First-principles data

monoclinic InGaZnO4 (indium gallium zinc oxide) (P2/m), Hf on the In site next to Li on the Zn site, Ga and Zn ordered in rows, charge +1, spin 1/2, on the In site with 6 O at a mean 2.19 Å, about C1 symmetry, nucleus: Ga with 5 O at 1.86 to 2.11 Å, 1.97 Å from the atom with the most spin, the higher in isotropic coupling's size of 2 such by r2SCAN on HSE06 geometries (remark: the isotropic part lacks core polarization; in a test radical the isotropic part was over 25% off the all-electron value) → gallium-69 contact hyperfine constant -61.2 MHz, b(⁶⁹Ga) (axial hf term, A∥ = a + 2b) -1.18 MHz
reaction SiCH3* + H* → CH4* + Si* on Sc/Si-terminated ScSi(010) (axes c < a < b) by harmonic transition-state theory on RPBE//rev-vdW-DF2 (remark: only an estimate, as no saddle converged) → common logarithm of the rate constant of the forward reaction in s⁻¹ per site, at 200 °C and unit coverages 1.9, common logarithm of the rate constant of the forward reaction in s⁻¹ per site, at 300 °C and unit coverages 3.9, common logarithm of the rate constant of the forward reaction in s⁻¹ per site, at 400 °C and unit coverages 5.3, log₁₀(k_−1/s⁻¹), reverse step, per site with θ = 1 for each reacting adsorbate, T = 300 °C -2.0
hydroxylated monoclinic ZrO2 (-111) with a bridging OH density of 4.5 nm⁻², reaction O-AlEt2* + H2O → O-AlEt(OH)* + C2H6 (co-reactant's ligand exchange; following O-H* + AlEt3 → O-AlEt2* + C2H6; the grafted Al is bonded to two O of the surface), slab area 1.33 nm² per cell by transition-state theory on r2SCAN+rVV10 (remark: this method missed its lab check on barriers; a higher saddle may lie on the way; a lower path may exist; the barrier may be largely the molecule's release from another site) → lg(r/s⁻¹) per vacant site for reaction from the gas phase at 400 °C and 1 Torr 0.2, log10 of the first-order rate constant in s⁻¹ for barrier crossing from the adsorbed state at 100 °C -8.9, log10 of the first-order rate constant in s⁻¹ for barrier crossing from the adsorbed state at 200 °C -4.3, log10 of the first-order rate constant in s⁻¹ for barrier crossing from the adsorbed state at 300 °C -1.4, log10 of the first-order rate constant in s⁻¹ for barrier crossing from the adsorbed state at 400 °C 0.7
Zn2SnO4 (P4122) with Mo on 6.25% of the Zn sites (1.5×10²¹ cm⁻³), periodic array of neutral dopants, site beside 6 O, at the undoped r2SCAN lattice, no spin-orbit coupling by r²SCAN (remark: not checked against measurements) → rigid-band EF − E_CBM of the pure host at equal electron concentration 1.380 eV, rigid-band density of states at the Fermi level of the undoped host at the same electron concentration 2.2e+21 per eV per cm³
elementary step NH2N* + * → NHN* + H* on Ir(100) by harmonic transition-state theory on r2SCAN+rVV10//rev-vdW-DF2 (remark: the same calculation in rev-vdW-DF2 missed its lab check on barriers) → log10(kf/s⁻¹) at 200 °C 5.0, log10(kf/s⁻¹) at 300 °C 6.3, log10(kf/s⁻¹) at 400 °C 7.2, log₁₀(k_−1/s⁻¹), reverse step, per site with θ = 1 for each reacting adsorbate, T = 300 °C -0.4
rhombohedral perovskite lanthanum aluminium oxide, Si on the Al site next to H at an interstitial site, charge 0, atom: O with 1 Si at 1.72 Å and 4 La at 2.33 to 3.14 Å, 1.7 Å from the defect by PBEsol ΔSCF on r2SCAN geometries (remark: such values missed their lab check) → EB(O 1s) − EB(O 1s, perfect crystal) -0.34 eV
trigonal Nb2N (niobium subnitride) (P-31m), C diffusing interstitially, in its stable configuration C displaces N and occupies its site, in the direction of fastest diffusion, which lies in the (001) plane by PBEsol + harmonic transition-state theory on rescaled r2SCAN geometries and vibrations (remark: not checked against measurements; the lowest interstitial has a host atom off its site, which may take a high barrier to reach; in the undisturbed crystal it would dissolve less, bind to vacancies more strongly and perhaps move faster; reaching this path from the most stable site may cost more) → common logarithm of the diffusion constant in m² s⁻¹ at 100 °C -49.6, common logarithm of the diffusion constant in m² s⁻¹ at 400 °C -30.5, common logarithm of the diffusion constant in m² s⁻¹ at 800 °C -21.7, apparent activation energy of the diffusion coefficient at 400 °C 3.16 eV, log10 D0 (D0 in m²/s, T = 400 °C) -6.8
4H-carborundum, N on the C site next to the C vacancy, hexagonal and quasi-cubic C sites, net spin 0 μB at charge +1 and 1 μB at charge 0, metastable configuration at charge +1 by HISS → configuration-coordinate difference ΔQ between the q = +1 and q = 0 equilibrium geometries 1.65 amu^½ Å, ΔR_max between charge states +1 and 0 0.22 Å
diffusion of the interstitial Al along the Σ3 (111)[1-10] symmetric tilt grain boundary in rock-salt TiN by RPBE (remark: not checked against measurements) → segregation energy referenced to the identical defect in bulk TiN (negative values favor segregation) -0.16 eV
glassy AlOF, ligand transfer F* + CCl4 → Cl* + CFCl3, which hands Cl to a top Al atom (originally bonded to 4 F and 2 O), 1.39 nm^2 surface supercell by r2SCAN+rVV10 (remark: not checked against measurements; includes a rearrangement after desorption; one site of one small amorphous model; the starting site has a lower form) → energy of the desorbed gaseous product relative to its adsorbed state -0.43 eV
additional B atom in a-TaN, avg. over cells, site of lowest energy by r²SCAN (remark: a most stable site has a host atom moved to another place, and a lower one may have been missed; a learned potential made the glass) → dNN of B 2.17 Å, Nc of B 6
GeS2 glass, one CO molecule, diffusion bottleneck in a single cell, its center 2.85 Å from the closest atom of the guest-free glass, closest contact d(C–S) = 3.21 Å by rev-vdW-DF2 on r2SCAN+rVV10 geometries (remark: not checked against measurements; a learned potential made the glass; the barrier is only a lower bound for its path) → activation energy for permeation, from the gas phase to the top of the easiest path through the glass 0.65 eV, overall diffusion barrier along the optimal minimum-energy path (MEP) through the glass, referenced to the lowest-energy site 0.95 eV